DFT results

Crystal & Case & Functional & Remark & ¹⁷O QCC (C_Q) [MHz] & η (EFG) \\
\hline
amorphous Ga2O3 & O atom (bonded to 3 Ga at 1.82 to 2.18 Å), defect-free, quenched sample 7 & r2SCAN & such values missed their lab check; a learned potential made the glass; the sign means little, as η is near 1 & 5.14 & 0.97 \\